Computed values

| Crystal | Symmetry | Case | Theory | Remark | Result |
|---|---|---|---|---|---|
| orthorhombic NbReSi | Ima2 | r²SCAN geometry, c < a < b setting | r2SCAN + SOC | - | ρ₀λ product along a (constant mean free path approximation) 32.2 ×10⁻¹⁶ Ω m²; b-axis ρ₀λ figure of merit in the constant-mean-free-path approximation 39.1 ×10⁻¹⁶ Ω m²; ρ₀λ product along c (constant mean free path approximation) 48.3 ×10⁻¹⁶ Ω m²; resistivity scaling figure of merit ρλ (constant-λ approximation, from orientation-averaged σ) 38.8 ×10⁻¹⁶ Ω m² |
| ullmannite-type PdSSb | - | r2SCAN-relaxed structure | LAK | - | resistivity–mean free path product, constant-λ approximation 39.6 ×10⁻¹⁶ Ω m² |
| AgBi6S9 | C2/m | r2SCAN structure, axes b < a < c | DFT-PBEsol | without dispersion, so weakly bound layers or chains may lie too far apart | resistivity scaling figure of merit ρλ (constant-λ approximation, from orientation-averaged σ) 64.5 ×10⁻¹⁶ Ω m² |
| hexagonal Pd5Sr | P6/mmm | r2SCAN-relaxed structure | DFT-PBEsol | - | ρ₀λ product along a (constant mean free path approximation) 12.6 ×10⁻¹⁶ Ω m²; ρ₀λ product along c (constant mean free path approximation) 7.16 ×10⁻¹⁶ Ω m²; resistivity scaling figure of merit ρλ (constant-λ approximation, from orientation-averaged σ) 10.0 ×10⁻¹⁶ Ω m² |